Computed values

SrCu2Al3 [P6/mmm] by DFT-r2SCAN -> resistivity at 300 K 10.0 μΩ cm
Au2AgCu [P4/mmm] by DFT-PBEsol -> resistivity at 300 K 2.7 μΩ cm
MgTaRh2 [I4/mmm, No. 139] by DFT-PBEsol -> resistivity at 300 K 18.4 μΩ cm
MoRu2Ni [P-6m2, No. 187], at 1.5 GPa by DFT-r2SCAN -> resistivity at 300 K 28.4 μΩ cm
SrSi2 [P63mc, No. 186], in the BaSi2 lattice by DFT-r2SCAN (remark: doubtful) -> resistivity at 300 K 46.9 μΩ cm
ZrTiZn [P4/nmm, No. 129] by DFT-PBEsol -> resistivity at 300 K 66.4 μΩ cm
GaBNSb [P3m1, No. 156] by DFT-r2SCAN -> resistivity at 300 K 41.8 μΩ cm
NbCu2Al [P4mm, No. 99] by DFT-PBEsol -> resistivity at 300 K 10.9 μΩ cm
face-centered cubic Au, uniaxial strain ∥ [001]: -1.5% by DFT-r2SCAN (remark: doubtful: the k-mesh, or the interpolation on it, may be too coarse) -> resistivity at 300 K 2.9 μΩ cm [measured: unstrained Au (fcc, Fm-3m): resistivity 2.3 μΩ cm (293 K)]
Ag2CuAl [P2/m, No. 10] by DFT-PBEsol -> resistivity at 300 K 7.2 μΩ cm
Ba2Al7Si [P-4m2] by DFT-PBEsol -> resistivity at 300 K 28.0 μΩ cm
Ti6GaSb [Pm-3] by DFT-r2SCAN (remark: doubtful) -> resistivity at 300 K 113.5 μΩ cm
W2RuNi [P4/mmm] by DFT-PBEsol -> resistivity at 300 K 13.4 μΩ cm
LaYPS [R3m, No. 160] by DFT-r2SCAN -> resistivity at 300 K 16.8 μΩ cm
Hf2ZrVN4 [P3m1, No. 156], in the Hf2ZrTaN4 lattice by DFT-r2SCAN -> resistivity at 300 K 114.1 μΩ cm
TaRhP [P-62m] by DFT-PBEsol (remark: doubtful) -> resistivity at 300 K 83.7 μΩ cm
hcp Mg [P63/mmc], -1.2% uniaxial strain along [11-20] by DFT-PBEsol -> resistivity at 300 K 3.8 μΩ cm [measured: unstrained Mg (hcp, P63/mmc): resistivity 4.46 μΩ cm (273 to 293 K)]
Ba2Zn3Si [P-6m2, No. 187] by DFT-r2SCAN -> resistivity at 300 K 40.3 μΩ cm
ZnAg [R-3m, No. 166] by DFT-r2SCAN -> resistivity at 300 K 5.8 μΩ cm [measured: ZnAg (phase not stated): resistivity 6.2 μΩ cm (298 K)]
La2AlSi2 [Immm, No. 71], in the La2InSi2 lattice by DFT-PBEsol -> resistivity at 300 K 77.0 μΩ cm
YPd7 [Fm-3m, No. 225] by DFT-PBEsol -> resistivity at 300 K 11.5 μΩ cm
WMoPt2 [Pmmm] by DFT-r2SCAN -> resistivity at 300 K 25.4 μΩ cm
Hf3NbN4 [Pmm2, No. 25] by DFT-PBEsol -> resistivity at 300 K 63.8 μΩ cm
ZnNb2B6 [P6/mmm, No. 191] by DFT-r2SCAN -> resistivity at 300 K 17.9 μΩ cm
LaCu [R-3m, No. 166], in the SrCu lattice by DFT-PBEsol -> resistivity at 300 K 75.0 μΩ cm
Zr3Ga [Pm-3n, No. 223], in the Ti3Ga lattice by DFT-r2SCAN -> resistivity at 300 K 47.1 μΩ cm
HfTiMoPd [F-43m, No. 216], in the HfTiMoCu lattice by DFT-PBEsol -> resistivity at 300 K 10.4 μΩ cm
Mg2Y3In [P-3m1, No. 164] by DFT-r2SCAN -> resistivity at 300 K 45.3 μΩ cm
Ti2CuPdGa2 [P-6m2, No. 187] by DFT-PBEsol -> resistivity at 300 K 37.7 μΩ cm
Ag2CuIn [Imm2, No. 44] by DFT-PBEsol -> resistivity at 300 K 5.7 μΩ cm
Hf3ZrC2N2 [P-6m2, No. 187] by DFT-PBEsol -> resistivity at 300 K 24.7 μΩ cm
SrAgCu2 [R-3m, No. 166] by DFT-r2SCAN -> resistivity at 300 K 12.6 μΩ cm